First-principles data

OH-terminated amorphous HfO₂ (6.7 OH nm⁻²), Hf(NO3)4 adsorbed on a full inhibitor layer of aniline (bound by aniline + OH* → C6H6N* + H2O; 4.2 per nm²), 1.19 nm² periodic slab, gas held at 10 Pa | transition-state theory on rev-vdW-DF2//r2SCAN+rVV10 (remark: not checked against measurements; one patch of a glass that a learned potential made; with estimated vibrations) | log10(θ) at adsorption-desorption equilibrium for the intact molecule, 250 °C, reactions ignored: -10.4
amorphous MoO₃ with 4.1 × 10¹⁴ OH/cm² (model of Mo native oxide), reaction O-H* + Ru(EtCp)2 → O-Ru(EtCp)* + EtCpH (Ru(EtCp)2 = bis(ethylcyclopentadienyl)ruthenium) at a full inhibitor layer of (dimethylamino)trimethylsilane (bound by SiMe3(NMe2) + H* → SiC3H9* + C2H7N; 2.7 per nm²), less one molecule per cell,, A = 1.46 nm² per cell | r2SCAN+rVV10 (remark: not checked against measurements; a lower path may exist; from a constrained structure, not a true saddle; one patch of a glass that a learned potential made) | energy of the transition state with respect to the separated reactants: 1.26 eV | activation energy from the adsorbed state: 2.38 eV | increase in TS energy caused by the inhibitor, relative to the uninhibited surface, each at its best site: 1.39 eV
Si(100)-(2×1) surface with one NH₂ and one H per dimer and all NH₂ groups aligned on one side of the row, reaction N-H* + HfCl4 → N-HfCl3* + HCl, 1.18 nm² periodic slab, gas held at 10 Pa | transition-state theory on rev-vdW-DF2//r2SCAN+rVV10 (remark: this method missed its lab check on sticking probabilities; with estimated vibrations) | log10 of the first-order rate constant for reaction of the adsorbed species, in s⁻¹, at 250 °C: 3.9
bare Ru(10-10), tetrakis(dimethylamido)hafnium adsorbed on a full inhibitor layer of (dimethylamino)trimethylsilane (bound by SiMe3(NMe2) → SiC5H14N* + ½ H2; 2.2 per nm²), 0.92 nm² cell | transition-state theory on r2SCAN+rVV10 (remark: not checked against measurements; crowded by its periodic images; its electronic state is in doubt; r2SCAN+rVV10's magnetism here may be an artefact; the inhibitors move aside, over an unknown barrier; with estimated vibrations) | activation energy for molecular desorption from the Arrhenius equation at 250 °C: 1.00 eV | log10 of the pre-exponential factor for molecular desorption in s⁻¹ at 250 °C: 19.1 | decadic logarithm of the molecular desorption rate constant in s⁻¹ at 150 °C: 7.1 | decadic logarithm of the molecular desorption rate constant in s⁻¹ at 250 °C: 9.4 | decadic logarithm of the molecular desorption rate constant in s⁻¹ at 350 °C: 11.0
TiN(111) covered by a complete O layer continuing the N sublattice, with H on one third of the O atoms, reaction O-H* + MoO2(acac)2 → O-MoO2(acac)* + Hacac (MoO2(acac)2 = bis(acetylacetonato)dioxomolybdenum), A = 1.62 nm² per cell | optB88-vdW//r2SCAN+rVV10 (remark: not checked against measurements; other bonds change too) | ΔE_rxn (separated reactants → separated products): -0.12 eV
native-oxide model for ruthenium consisting of a disordered RuO₂ layer on Ru(0001) with 3.8 OH per square nanometre, reaction O-H* + Ti(NMe2)4 → O-Ti(NMe2)3* + HNMe2 (Ti(NMe2)4 = tetrakis(dimethylamido)titanium), 1.57 nm² periodic slab, gas held at 10 Pa | transition-state theory on rev-vdW-DF2//r2SCAN+rVV10 (remark: this method missed its lab check on sticking probabilities; a structure isn't fully relaxed; includes a change of the surface's moments; includes a rearrangement of the surface; its electronic state is in doubt; one patch of a glass that a learned potential made) | lg(r_net / s⁻¹) per site, competing pathways excluded, T = 150 °C: 4.2 | lg(r_net / s⁻¹) per site, competing pathways excluded, T = 250 °C: 4.2 | lg(r_net / s⁻¹) per site, competing pathways excluded, T = 350 °C: 4.1 | lg(r_net / s⁻¹) per site, competing pathways excluded, T = 450 °C: 4.1
amorphous Al2O3 with 7.2 OH per nm², reaction C10H23OSi* + H2 → C10H24OSi + H* at a full inhibitor layer of (dimethylamino)dimethyl(octyl)silane (bound by SiMe2(nOct)(NMe2) + H* → SiC10H23* + C2H7N; 2.7 per nm²), 1.11 nm² cell | rev-vdW-DF2//r2SCAN+rVV10 (remark: r2SCAN+rVV10 missed its lab check on layers' densities and losses; one patch of a glass that a learned potential made; the slab has a lower form) | energy change of reaction from isolated reactants to adsorbed products: 1.54 eV | ΔE_rxn (separated reactants → separated products): 2.35 eV | reaction energy for desorption of the gaseous product: 0.80 eV
bare cubic TaN(100), distorted, full inhibitor layer of aniline (bound by aniline → C6H6N* + ½ H2), grafting density 3.9 molecules/nm², 1.54 nm² simulation cell | r2SCAN+rVV10 (remark: its electronic state is in doubt) | average N-Ta distance in the surface bonds: 2.26 angstrom | average C-Ta distance in the surface bonds: 2.25 angstrom | mean Q_Bader of a molecule's largest adsorbed fragment: -0.57 e | change in the surface-normal dipole moment per cell compared with the uninhibited surface, positive if its positive end is on the vacuum side: 0.50 e Å
amorphous Si₃N₄ with 4.3 NH₂ and 4.3 NH per 100 Å² of surface, reaction N-H* + SiCl4 → N-SiCl3* + HCl, A = 1.16 nm² per cell | r2SCAN+rVV10 (remark: this method missed its lab check on barriers; a lower path may exist; an adduct forms first, over the path's highest saddle; its edge-sharing tetrahedra may be unusually reactive; one patch of a glass that a learned potential made; the slab has a lower form) | transition-state energy (relative to the separated reactants, after an earlier step): -0.38 eV | transition-state energy of an earlier step on adsorption (relative to the separated reactants): -0.22 eV
bare W(110), reaction Hf(NMe2)4 → C8H23HfN4* + H* (by C-H scission; Hf(NMe2)4 = tetrakis(dimethylamido)hafnium) at a full inhibitor layer of pinacolborane (bound by HBpin → BC6H12O2* + ½ H2; 2.7 per nm²), less one molecule per cell,, 1.48 nm² cell | rev-vdW-DF2//r2SCAN+rVV10 (remark: not checked against measurements; other bonds change too) | energy change of reaction from isolated reactants to adsorbed products: -1.56 eV
methylated amorphous SiO₂ as a model for SiOCH, with 2.8 Si–CH₃ nm⁻² and 1.4 OH nm⁻², reaction O-H* + Mn(EtCp)2 → O-Mn(EtCp)* + EtCpH (Mn(EtCp)2 = bis(ethylcyclopentadienyl)manganese), A = 1.45 nm² per cell | optB88-vdW//r2SCAN+rVV10 (remark: not checked against measurements; one patch of a glass that a learned potential made; the gas's spin state is unsure; the slab may have a lower form) | energy change of reaction from isolated reactants to adsorbed products: -1.65 eV | ΔE_rxn (separated reactants → separated products): -0.62 eV | energy of the separated products relative to the separated reactants, with surface annealing: -0.81 eV
Si₀.₅Ge₀.₅(100) with OH on each dimer's Si and H on its Ge, on alternate sides of the row, reaction O-H* + Ru(tmm)(CO)3 → O-Ru(CO)3(tmm·H)* (Ru(tmm)(CO)3 = tricarbonyl(trimethylenemethane)ruthenium) at a full inhibitor layer of (dimethylamino)trimethylsilane (bound by SiMe3(NMe2) + H* → SiC3H9* + C2H7N; 3.3 per nm²), less one molecule per cell,, 1.22 nm² periodic slab, gas held at 10 Pa | transition-state theory on rev-vdW-DF2//r2SCAN+rVV10 (remark: not checked against measurements; one random arrangement of the alloy; the product can fall back, so it assumes a further step that takes 1 s; with estimated vibrations) | lg(r_net / s⁻¹) per site, competing pathways excluded, T = 150 °C: -16.7 | lg(r_net / s⁻¹) per site, competing pathways excluded, T = 250 °C: -16.3 | lg(r_net / s⁻¹) per site, competing pathways excluded, T = 350 °C: -16.0
pristine Cu(110), reaction [C4H9S]* + MoCl5 → Cl* + [C4H9S]MoCl4 at a full inhibitor layer of butanethiol (bound by BuSH → C4H9S* + ½ H2; 5.6 per nm²), less one molecule per cell,, 1.08 nm² periodic slab, gas held at 10 Pa | transition-state theory on rev-vdW-DF2//r2SCAN+rVV10 (remark: not checked against measurements; from a constrained structure, not a true saddle; the adsorbed precursor is ionized, so this holds only at about one per cell; the top may be a constrained point on the way into the layer; with estimated vibrations) | log10 of the first-order rate constant for reaction of the adsorbed species, in s⁻¹, at 400 °C: 8.2
4H-SiC(0001), with one OH on each top Si atom, tricarbonyl(2,3-dimethylbutadiene)ruthenium adsorbed, 0.98 nm² cell | transition-state theory on HSE06-D3(BJ)//r2SCAN+rVV10 (remark: not checked against measurements; on the hexagonally stacked one of this polytype's two terraces) | decadic logarithm of the molecular desorption rate constant in s⁻¹ at 150 °C: 11.9
pristine Co(0001), dichlorobis(cyclopentadienyl)hafnium adsorbed, A = 0.84 nm² per cell | transition-state theory on optB88-vdW//r2SCAN+rVV10 (remark: not checked against measurements; crowded by its periodic images; the adsorbed molecule has a nearly broken bond) | activation energy for molecular desorption from the Arrhenius equation at 250 °C: 1.61 eV | decadic logarithm of the molecular desorption rate constant in s⁻¹ at 150 °C: -1.1 | decadic logarithm of the molecular desorption rate constant in s⁻¹ at 250 °C: 2.6 | decadic logarithm of the molecular desorption rate constant in s⁻¹ at 350 °C: 5.1 | decadic logarithm of the molecular desorption rate constant in s⁻¹ at 450 °C: 6.8
amorphous Ta2O5 with 4.7 OH per nm², carrying the product of O-H* + RuCp2 → O-Ru(C5H5)* + CpH, reaction Ru(C5H5)* + H2 → RuH* + CpH, 1.27 nm² cell | r2SCAN+rVV10 (remark: not checked against measurements; one patch of a glass that a learned potential made; the reference surface relaxed to a lower form; the slab has a lower form) | ΔE_rxn (separated reactants → separated products): 2.54 eV
2×1-reconstructed Ge(100) with both atoms of each dimer terminated by one H apiece, tricarbonyl(trimethylenemethane)ruthenium adsorbed, 1.28 nm² periodic slab, gas held at 10 Pa | transition-state theory on ωB97M-V//r2SCAN+rVV10 (remark: not checked against measurements) | log10(θ) at adsorption-desorption equilibrium for the intact molecule, 250 °C, reactions ignored: -8.7
native cobalt oxide, modelled as wurtzite CoO(0001) with 5.7 bridging OH/nm², reaction Si(nPr)(OMe)3 → Si(nPr)(OMe)2* + OMe* (Si(nPr)(OMe)3 = trimethoxy(propyl)silane), 1.40 nm² periodic slab, gas held at 10 Pa | transition-state theory on rev-vdW-DF2//r2SCAN+rVV10 (remark: this method missed its lab check on sticking probabilities; a higher saddle may lie on the way; a lower path may exist; includes a rearrangement of the surface; this method nearly closes the oxide's gap; with estimated vibrations) | log10 of the first-order rate constant for reaction of the adsorbed species, in s⁻¹, at 250 °C: 6.7
OH-terminated amorphous InGaZnO₄ (6.9 OH nm⁻²), reaction O-H* + Ru(EtCp)2 → O-Ru(EtCp)* + EtCpH (Ru(EtCp)2 = bis(ethylcyclopentadienyl)ruthenium) at a full inhibitor layer of aniline (bound by aniline + OH* → C6H6N* + H2O; 4.3 per nm²), less one molecule per cell,, A = 1.16 nm² per cell | optB88-vdW//r2SCAN+rVV10 (remark: not checked against measurements; a spectator ligand has slipped on or left its metal; from a constrained structure, not a true saddle; one patch of a glass that a learned potential made; the slab has a lower form) | energy of the transition state with respect to the separated reactants: 2.07 eV | increase in TS energy caused by the inhibitor, relative to the uninhibited surface, each at its best site: 1.76 eV
pristine Rh(111), tricarbonyl(trimethylenemethane)ruthenium adsorbed on a full inhibitor layer of aniline (bound by aniline → C6H6N* + ½ H2; 3.0 per nm²), A = 0.99 nm² per cell | transition-state theory on rev-vdW-DF2//r2SCAN+rVV10 (remark: not checked against measurements; its electronic state is in doubt; r2SCAN+rVV10's magnetism here may be an artefact; with estimated vibrations) | activation energy for molecular desorption from the Arrhenius equation at 250 °C: 0.54 eV | decadic logarithm of the molecular desorption rate constant in s⁻¹ at 150 °C: 11.1 | decadic logarithm of the molecular desorption rate constant in s⁻¹ at 250 °C: 12.4